Calculated properties

ZrHfS2Se2, atomically thin sheet | SCAN | ionization energy 6.26 eV
KTlSe2 (space group I4/mcm), (100) surface, 12.0 Å film | HSE06 | ionization energy 6.18 eV
tetragonal MoHfO4 (space group I41/amd), (110) surface plane, 5.3 Å thick film | PBEsol | ionization energy 3.85 eV
tetragonal ThLa2CaN4 (space group I4/mmm), (100) surface plane, 12.8 Å thick film | PBEsol | ionization energy 2.81 eV
monoclinic In2Po5 (space group C2/m), atomically thin sheet, thickness 1 layer | HSE12 | ionization energy 5.15 eV
tetragonal VWO4 (space group P-421m), (001) surface plane, 11.1 Å thick film | HSE06 | ionization energy 5.58 eV
trigonal AlGa2InP4 (space group P3m1), (11-20) surface plane, 9.8 Å thick film | BLYP+D3(BJ) | ionization energy 5.01 eV
tetragonal SnCdNaKS4 (space group I-4), (100) surface plane, 17.4 Å thick film | PBEsol+D3 | ionization energy 5.97 eV